formula  space group  functional  remark  top zone-centre optical mode [cm⁻¹]
C5 N1 Nb6  C2/m, No. 12  PET-OMat-S (machine-learned potential)  without LO-TO splitting  633